crystal; symmetry; case; method; remark; result
Al3Zr; I4/mmm; interstitial C, D023 structure; PBEsol + defect scattering theory; not checked against measurements; residual resistivity in the dilute limit (averaged over directions) 12.3 μΩ cm per at.%
M-phase (P21/c) Hf₀.₅Zr₀.₅O₂ (1̄11) film with 2 layers of metal ions and vacuum on both sides; -; alternately stacked Hf and Zr planes, 2 F replacing one O at a coverage of 4 substitution(s) per 44 Å² cell on each face; r2SCAN+rVV10; "not checked against measurements; it may have no barrier to the lower form; only metastable"; "surface stress along the cell's 6.73 Å edge (positive if tensile) -0.94 N/m; surface stress perpendicular to the cell's 6.73 Å edge (positive if tensile) -2.85 N/m; magnitude of the shear surface stress along the cell's 6.73 Å edge 0.18 N/m"
aqueous Ge(OH)₃-OGe(OH)₃ + OH⁻ reaction (Ge–O cleavage, GeO₂ cluster model); -; with 3 extra explicit water molecules and 1 M etchant, via an associative route; r2SCAN-D4/SMD//B3LYP-D4; "this method missed its lab check; the change with temperature is unreliable"; log10 of the Eyring rate per bond in s⁻¹ (80 °C, 1 mol/L of etchant) 7.4
SiC; P63mc; 4H polytype, in tension along [2-1-10], other stresses relaxed; r2SCAN meta-GGA; -; "transverse strain (along [0001], at 30% tensile strain) -3.0 %; transverse strain (along [0001], at 32.5% tensile strain) -3.4 %; transverse strain (along [0001], at 35% tensile strain) -3.8 %; transverse strain (along [0001], at 37.5% tensile strain) -4.2 %"
amorphous InGaZnO4 (cooled at 270 K/ps); -; "In atom (bonded to 6 O; 3.76 Å from the defect) at an O vacancy holding one H (charge +1; as H on metal; the missing O was bonded to 2 In and 2 Zn; nearest metals In at 1.9 Å, In at 2.4 Å, Zn at 2.8 Å, Zn at 2.8 Å and Zn at 3.0 Å)"; r2SCAN meta-GGA; "not checked against measurements; a learned potential made the glass; without the cell's charged background, about 0.2 eV higher per unit of positive charge; with the core hole its sign may differ"; "initial-state In 1s binding-energy shift (relative to its element's mean in the defect-free film) 0.47 eV; initial-state In 1s binding-energy shift (relative to the same atom without the defect) -0.02 eV"
single gas-phase pair of neutral Cr and Ir atoms; -; lowest state found, referenced to the free atoms; scalar-relativistic PBE0; "not checked against measurements; lacks spin-orbit coupling, which matters here"; "interaction energy (1.6 Å apart) 2.821 eV; interaction energy (1.8 Å apart) -0.638 eV; interaction energy (2 Å apart) -1.586 eV"
MoOBr₄ bound to the silicon-terminated (101̄1) face of hexagonal-phase MoSi₂; -; -; detailed balance with unit sticking on RPBE//rev-vdW-DF2; "the same calculation in rev-vdW-DF2 missed its lab check on binding energies; the surface itself rearranges"; "log10 of the desorption rate constant in s⁻¹ (200 °C) 3.2; log10 of the desorption rate constant in s⁻¹ (300 °C) 5.8; log10 of the desorption rate constant in s⁻¹ (400 °C) 7.6"
cation-deficient wurtzite Zn₀.₆₇Mg₀.₃₃O with 6.25% of cation sites vacant to compensate Al on 12.5% of cation sites; -; zero external stress, random alloy modelled by one Zn₂₃Mg₁₆Al₆O₄₈ SQS; r2SCAN meta-GGA; not checked against measurements; electromechanical coupling kt² 16.6 %
V_Ta in a-Ta₅₀N₃₂O₁₈; -; arithmetic mean over sites; RPBE on r2SCAN geometries; "not checked against measurements; a learned potential made the glass; sites were chosen for an easy hop of the host's atom"; barrier for a neighbouring Ta atom to hop in 1.45 eV
bare Mo(110); -; "surface Mo atom (bonded to 10 Mo, and to N of the adsorbate; 0.1 Å above the adsorbate-free surface's top heavy atom; one of 4 alike) beside reacted Mo(NtBu)2(NMe2)2 (split into C10H24MoN3 (on Mo) and C2H6N (on Mo)), coverage 0.65 per nm²"; r2SCAN ΔSCF on r2SCAN+rVV10 geometries; "its lab check passed, but had no case like this; other products may be lower"; "core-level Mo 3d5/2 binding energy (from the Fermi level, calibrated to one measured line) 227.81 eV; core-level Mo 3d5/2 binding-energy shift (relative to the substrate's own line) -0.08 eV; initial-state part of the Mo 3d5/2 shift (relative to the substrate's own line) 0.03 eV; final-state (screening) part of the Mo 3d5/2 shift (relative to the substrate's own line) -0.11 eV"
aqueous-phase oxidation of Ge(SiH₃)(OH)₂-SiH₃ (a model cluster for SiGe) with H₂O₂ at the Ge-Si bond; -; 6 extra explicit H2O, [etchant] = 1 M, multistep oxidation pathway; r2SCAN-D4/SMD//B3LYP-D4; this method missed its lab check; "Gibbs energy of the reactant complex relative to the separated reactants (25 °C) 8.7 kJ/mol; Gibbs energy of the first transition state relative to the separated reactants (Si-O forms and 3 H transfers, 25 °C) 62.4 kJ/mol; Gibbs energy of the first intermediate relative to the separated reactants (with the bond whole, 25 °C) 41.8 kJ/mol; Gibbs energy of the second intermediate relative to the separated reactants (with the bond broken and nothing in its place, 25 °C) 32.8 kJ/mol; Gibbs energy of the third transition state relative to the separated reactants (Ge-O forms, O-O breaks and 2 H transfers, 25 °C) 48.0 kJ/mol; Gibbs energy of the product complex relative to the separated reactants (25 °C) -435.3 kJ/mol"
single gas-phase pair of neutral Ag and Re atoms; -; lowest electronic state found, positive when Re carries the partial positive charge; scalar-relativistic r2SCAN; -; "dipole moment (0.9 Å apart) 2.56 D; dipole moment (1 Å apart) 2.63 D; dipole moment (1.1 Å apart) 2.57 D; dipole moment (1.2 Å apart) 0.79 D; dipole moment (1.3 Å apart) 0.87 D; dipole moment (1.4 Å apart) 1.59 D"
HfFCl⁻(g) → HfF(g) + Cl⁻(g); -; -; ωB97M-V//ωB97X-D3(BJ); not checked against measurements; dissociation energy at 0 K 2.54 eV
bilayer of WSSe (S-W-Se from the bottom) midway between AbA BaB and AbA CbC stacking; -; stacking order: bottom → top, anions: uppercase; rev-vdW-DF2; "not checked against measurements; sensitive to the choice of valence shells"; "energy relative to AbA BaB stacking 24.06 meV per unit cell; interlayer spacing between the facing atomic planes 3.255 Å"
Mg-Si co-doped wurtzite AlN with 12.5% Mg and 12.5% Si on the cation sites; -; zero external stress, random alloy modelled by one Al₃₆Mg₆Si₆N₄₈ SQS; DFT (PBEsol); -; "static permittivity perpendicular to c (at fixed strain) 8.60; static permittivity along c (at fixed strain) 10.06"
diamond cubic Si; Fd3̄m; Mgᵢ, most favourable atomic arrangement for each defect charge; HSE06 hybrid DFT; -; isotropic principal value of the elastic dipole (positive if it expands the crystal) (charge +1, Fermi level at the valence band top) 7.5 eV
Al₃Zr₄; P6/mmm; Clᵢ; r2SCAN + defect scattering theory; "not checked against measurements; a host atom left its site as it relaxed"; "residual resistivity in the dilute limit (averaged over directions) 30.6 μΩ cm per at.%; residual resistivity in the dilute limit (along a) 38.2 μΩ cm per at.%; residual resistivity in the dilute limit (along c) 15.2 μΩ cm per at.%"
Zr₂Si; I4/mcm; -; RPBE + defect scattering theory; "not checked against measurements; this defect holds the excess only above a site fraction of about 1e-04 at 400 °C"; residual resistivity per at.% of excess Zr (dilute limit, with Zr on Si's site as the compensating defect) 70.3 μΩ cm
monoclinic ZrO₂; -; C_O, charge -1, spin 1/2, on the O site with 4 Zr at a mean 2.21 Å, about C1 symmetry, nucleus: Zr with 6 O at 2.10 to 2.25 Å and 1 C at 2.24 Å, 2.24 Å from the atom with the most spin; DD-PBE0 on HSE06 geometries; this charge is never the stable one; "quadrupole coupling eQVzz/h of ⁹¹Zr 32.0 MHz; net spin on the atom (in its Voronoi cell) -0.002 electrons"
monoclinic HfO₂; P2₁/c; Os_Hf, N↑ − N↓ equivalent to 3 μB at q = +1 and 2 μB at q = 0; HSE06 hybrid DFT; -; "mass-weighted displacement ΔQ between the charge states (+1/0) 1.62 amu^½ Å; largest displacement of an atom between the charge states (+1/0) 0.13 Å"
(101̄0) slab in vacuum with 6 cation layers cleaved from bulk wurtzite ZnO (space group P6_3mc); -; pristine surfaces, ε_biaxial = +2%; r2SCAN+rVV10; this method missed its lab check; "change from the bulk in the spacing between cation layers 1 and 2 (counted from the surface, mean of both faces) -3.7 %; change from the bulk in the spacing between cation layers 2 and 3 (counted from the surface, mean of both faces) -0.6 %; change from the bulk in the spacing between cation layers 3 and 4 (counted from the surface, mean of both faces) -0.3 %"
one W atom on defect-free freestanding single-layer 1H-MoS₂; -; -; r2SCAN+rVV10; "this method missed its lab check; a lower state that displaces an atom of the sheet isn't counted"; "binding energy (at its deepest site, against the free atom, positive if bound) 3.47 eV; energy relative to bulk W (at its deepest site) 4.89 eV"
GeCl₂(NH₂)₂⁻(g) → GeCl(NH₂)₂(g) + Cl⁻(g); -; -; ωB97M-V//ωB97X-D3(BJ); not checked against measurements; dissociation energy at 0 K 1.47 eV
the aqueous cleavage of the Si-C bond of Si(NH2)3-CH2SiH3 (a cluster model of SiCN) by F⁻; -; 3 further explicit waters, etchant at 1 mol/L, associative path; PBE0-D3(BJ)/SMD//B3LYP-D4; "this method missed its lab check; the change with temperature is unreliable"; log10 of the Eyring rate per bond in s⁻¹ (80 °C, 1 mol/L of etchant) -10.4